With hybrid DFT (HSE06), we obtain for oxygen vacancy (V_O) in amorphous gallium zinc oxide with Ga:Zn = 1:5 (remark: a learned potential made the glass; not checked against measurements) a standard deviation over samples of the long-range migration barrier from the deepest site (charge +2) of 0.12 eV.

Calculations on H interstitial in amorphous In-Al-Zn-O (In:Al:Zn = 3:1:2) with DD-PBE0 (remark: a learned potential made the glass; the activation energy is too high, to judge by measurements on In-Ga-Zn oxides) yield a standard deviation over samples of the long-range migration barrier from the deepest site (charge +1) of 0.16 eV.